r2SCAN ΔSCF run on cubic O₃Y₂ (Ia-3), Ge_{Y} defect, charge +1, on the Y site with 6 O at 2.25 to 2.33 Å, atom: Y with 6 O at 2.21 to 2.54 Å, 4.0 Å from the defect (remark: such values missed their lab check, which had only other elements) finished: core-level Y 3d binding-energy shift (relative to the same site in the perfect crystal) = 0.56 eV, core-level Y 3d binding-energy shift (relative to the mean over Y's sites in the perfect crystal) = 0.54 eV, initial-state part of the Y 3d shift (relative to the same site in the perfect crystal) = 0.59 eV, final-state (screening) part of the Y 3d shift (relative to the same site in the perfect crystal) = -0.03 eV